First-principles data

crystal  case  method  spin density integrated over the atom's Voronoi cell [electrons]
Si  substitutional copper impurity (CuSi), charge -2, spin 1/2, about Cs symmetry, nucleus: Si with 1 Cu at 2.27 Å and 3 Si at 2.33 to 2.37 Å, 3.61 Å from the atom with the most spin, mean of 2 alike  r2SCAN on HSE06 geometries  0.067
4H-SiC  missing silicon atom (VSi), 4H polytype, charge -1, spin 3/2, on the hexagonal site of Si, about C3v symmetry, nucleus: C with 3 Si at 1.83 Å, with the most spin, mean of 4 alike  r2SCAN on HSE06 geometries  0.601